Calculated properties

## amorphous TiO2 with 4.1×10¹⁴ OH/cm², reaction RuCpEt(CO)2 → Ru(C5H5)Et(CO)* + CO (RuCpEt(CO)2 = dicarbonyl(cyclopentadienyl)(ethyl)ruthenium), 1.46 nm² slab cell, gas phase at 10 Pa
transition-state theory on HSE06-D3(BJ)//r2SCAN+rVV10 results
remark: r2SCAN+rVV10 missed its lab check on sticking probabilities; one patch of a glass that a learned potential made; with estimated vibrations
log10 of the net rate per site in s⁻¹ at 150 °C, for this reaction in the absence of competing ones: -14.4
log10 of the net rate per site in s⁻¹ at 250 °C, for this reaction in the absence of competing ones: -12.0
log10 of the net rate per site in s⁻¹ at 350 °C, for this reaction in the absence of competing ones: -10.3
log10 of the net rate per site in s⁻¹ at 450 °C, for this reaction in the absence of competing ones: -9.0

## amorphous Si3N4 with 4.3 NH2 and 4.3 NH per nm², reaction [C2H3O2]* + Ru(dmpd)2 → dmpd* + [C2H3O2]Ru(dmpd) (Ru(dmpd)2 = bis(2,4-dimethylpentadienyl)ruthenium) at a full inhibitor layer of acetic acid (bound by AcOH + NH2* → C2H3O2* + NH3; 4.3 per nm²), less one molecule per cell,, 1.16 nm² cell, gas at 10 Pa
transition-state theory on rev-vdW-DF2//r2SCAN+rVV10 results
remark: not checked against measurements; from a constrained structure, not a true saddle; its edge-sharing tetrahedra may be unusually reactive; one patch of a glass that a learned potential made; the final products' energy is unknown; the slab has a lower form; with estimated vibrations
log10 of the net rate per site in s⁻¹ at 150 °C, for this reaction in the absence of competing ones: -47.7
log10 of the net rate per site in s⁻¹ at 250 °C, for this reaction in the absence of competing ones: -39.0
log10 of the net rate per site in s⁻¹ at 350 °C, for this reaction in the absence of competing ones: -33.1

## a-HfO2 with 6.7 F/nm², reaction aniline → NHPh* + H* (by N-H scission), 1.19 nm² slab cell, gas phase at 10 Pa
transition-state theory on ωB97M-V//r2SCAN+rVV10 results
remark: r2SCAN+rVV10 missed its lab check on sticking probabilities; includes a rearrangement of the surface; one patch of a glass that a learned potential made; the product can fall back, so it assumes a further step that takes 1 s; the slab has a lower form; with estimated vibrations
log10 of the net rate per site in s⁻¹ at 150 °C, for this reaction in the absence of competing ones: -13.6
log10 of the net rate per site in s⁻¹ at 250 °C, for this reaction in the absence of competing ones: -11.2
log10 of the net rate per site in s⁻¹ at 350 °C, for this reaction in the absence of competing ones: -11.1
log10 of the net rate per site in s⁻¹ at 450 °C, for this reaction in the absence of competing ones: -11.5

## amorphous SiO2 with 4.1×10¹⁴ OH/cm², reaction O-H* + MoCl5 → O-MoCl4* + HCl at a full inhibitor layer of butylphosphonic acid (bound by BuPO3H2 + OH* → PC4H10O3* + H2O; 3.4 per nm²), less one molecule per cell,, 1.45 nm² slab cell, gas phase at 10 Pa
transition-state theory on r2SCAN+rVV10 results
remark: not checked against measurements; from a constrained structure, not a true saddle; one patch of a glass that a learned potential made; the separated products may be too high; the slab has a lower form; with estimated vibrations
log10 of the net rate per site in s⁻¹ at 250 °C, for this reaction in the absence of competing ones: -5.6
log10 of the net rate per site in s⁻¹ at 400 °C, for this reaction in the absence of competing ones: -3.0
log10 of the net rate per site in s⁻¹ at 550 °C, for this reaction in the absence of competing ones: -2.5

## clean (100) surface of TiN, reaction Mo(NtBu)2(NMe2)2 → Mo(NtBu)2(NMe2)* + NMe2* (Mo(NtBu)2(NMe2)2 = bis(tert-butylimido)bis(dimethylamido)molybdenum) at a full inhibitor layer of bis(dimethylamino)dimethylsilane (bound by SiMe2(NMe2)2 → SiC4H12N* + C2H6N*; 1.1 per nm²), less one molecule per cell,, 1.78 nm² slab cell, gas phase at 10 Pa
transition-state theory on rev-vdW-DF2//r2SCAN+rVV10 results
remark: not checked against measurements; an unconfirmed saddle; with estimated vibrations
log10 of the net rate per site in s⁻¹ at 150 °C, for this reaction in the absence of competing ones: -7.0
log10 of the net rate per site in s⁻¹ at 250 °C, for this reaction in the absence of competing ones: -3.2
log10 of the net rate per site in s⁻¹ at 350 °C, for this reaction in the absence of competing ones: -0.9

## amorphous Al2O3 with 7.2×10¹⁴ OH/cm², reaction O-H* + SiMe2(tBu)(NMe2) → O-SiMe2(tBu)* + HNMe2 (SiMe2(tBu)(NMe2) = (tert-butyl)(dimethylamino)dimethylsilane), 1.11 nm² slab cell, gas phase at 10 Pa
transition-state theory on r2SCAN+rVV10 results
remark: this method missed its lab check on sticking probabilities; one patch of a glass that a learned potential made; the saddle may be that of another motion; the slab has a lower form
log10 of the net rate per site in s⁻¹ at 150 °C, for this reaction in the absence of competing ones: -7.5
log10 of the net rate per site in s⁻¹ at 250 °C, for this reaction in the absence of competing ones: -6.8
log10 of the net rate per site in s⁻¹ at 350 °C, for this reaction in the absence of competing ones: -6.4
log10 of the net rate per site in s⁻¹ at 450 °C, for this reaction in the absence of competing ones: -6.0

## clean W(110) surface, reaction SiMe(NMe2)3 → C7H20N3Si* + H* (by C-H scission; SiMe(NMe2)3 = tris(dimethylamino)(methyl)silane), 1.13 nm² slab cell, gas phase at 10 Pa
transition-state theory on r2SCAN+rVV10 results
remark: this method missed its lab check on sticking probabilities; a lower path may exist; assumes that the H is carried off; with estimated vibrations
log10 of the net rate per site in s⁻¹ at 150 °C, for this reaction in the absence of competing ones: 4.3
log10 of the net rate per site in s⁻¹ at 250 °C, for this reaction in the absence of competing ones: 4.2
log10 of the net rate per site in s⁻¹ at 350 °C, for this reaction in the absence of competing ones: 4.2
log10 of the net rate per site in s⁻¹ at 450 °C, for this reaction in the absence of competing ones: 4.2

## bare Mo(110), reaction MoO2Cl2 → MoOCl2* + O* at a full inhibitor layer of aniline (bound by aniline → C6H6N* + ½ H2; 2.6 per nm²), 1.54 nm² cell, gas at 10 Pa
transition-state theory on optB88-vdW//r2SCAN+rVV10 results
remark: not checked against measurements; the adsorbed precursor is ionized, so this holds only at about one per cell; the inhibitors move aside, over an unknown barrier; the product can fall back, so it assumes a further step that takes 1 s; with estimated vibrations
log10 of the net rate per site in s⁻¹ at 250 °C, for this reaction in the absence of competing ones: -8.5
log10 of the net rate per site in s⁻¹ at 400 °C, for this reaction in the absence of competing ones: -9.8
log10 of the net rate per site in s⁻¹ at 550 °C, for this reaction in the absence of competing ones: -10.6

## clean Ru(0001) surface, reaction [C11H19O2]* + HfCp(NMe2)3 → NMe2* + [C11H19O2]Hf(C5H5)(NMe2)2* (HfCp(NMe2)3 = (cyclopentadienyl)tris(dimethylamido)hafnium) at a full inhibitor layer of 2,2,6,6-tetramethyl-3,5-heptanedione (enol) (bound by Hthd → C11H19O2* + ½ H2; 1.9 per nm²), 1.57 nm² slab cell, gas phase at 10 Pa
transition-state theory on rev-vdW-DF2//r2SCAN+rVV10 results
remark: not checked against measurements; from a constrained structure, not a true saddle; the final products' energy is unknown; with estimated vibrations
log10 of the net rate per site in s⁻¹ at 150 °C, for this reaction in the absence of competing ones: -36.1
log10 of the net rate per site in s⁻¹ at 250 °C, for this reaction in the absence of competing ones: -30.5
log10 of the net rate per site in s⁻¹ at 350 °C, for this reaction in the absence of competing ones: -26.7

## clean Cu(111) surface, reaction Ru(EtCp)2 → C14H17Ru* + H* (by C-H scission; Ru(EtCp)2 = bis(ethylcyclopentadienyl)ruthenium) at a full inhibitor layer of pyridine (bound by pyridine → C5H4N* + ½ H2; 4.7 per nm²), 1.48 nm² slab cell, gas phase at 10 Pa
transition-state theory on optB88-vdW//r2SCAN+rVV10 results
remark: not checked against measurements; assumes that the H is carried off; the inhibitors move aside, over an unknown barrier; with estimated vibrations
log10 of the net rate per site in s⁻¹ at 150 °C, for this reaction in the absence of competing ones: -22.3
log10 of the net rate per site in s⁻¹ at 250 °C, for this reaction in the absence of competing ones: -18.2
log10 of the net rate per site in s⁻¹ at 350 °C, for this reaction in the absence of competing ones: -15.3

## Si(100)-(2×1) with two H per dimer, one on each dimer atom, reaction Ru(tmm)(CO)3 → Ru(tmm)(CO)2* + CO (Ru(tmm)(CO)3 = tricarbonyl(trimethylenemethane)ruthenium), 1.18 nm² slab cell, gas phase at 10 Pa
transition-state theory on rev-vdW-DF2//r2SCAN+rVV10 results
remark: this method missed its lab check on sticking probabilities; with estimated vibrations
log10 of the net rate per site in s⁻¹ at 150 °C, for this reaction in the absence of competing ones: -15.5
log10 of the net rate per site in s⁻¹ at 250 °C, for this reaction in the absence of competing ones: -12.4
log10 of the net rate per site in s⁻¹ at 350 °C, for this reaction in the absence of competing ones: -10.3
log10 of the net rate per site in s⁻¹ at 450 °C, for this reaction in the absence of competing ones: -8.7